Formula	Symmetry	System	Method	Remark	Result
Al$_{2}$CuY(01-12) surface	R-3m, No. 166	-	RPBE	-	C adsorption energy (RPBE) 2.29 eV
CoCrSi(101) surface	Pnma, No. 62	slab: large	RPBE	-	C adsorption energy (RPBE) 1.56 eV; O adsorption energy (RPBE) -1.01 eV; RPBE adsorption energy of C relative to that of O 2.564 eV
Zr$_{2}$ScN$_{3}$	Immm, No. 71	-	RPBE	-	C adsorption energy (RPBE) 3.10 eV
BaAg	Pnma	-	RPBE	+3.34 eV and +3.84 eV on other faces	C adsorption energy (RPBE) 3.58 eV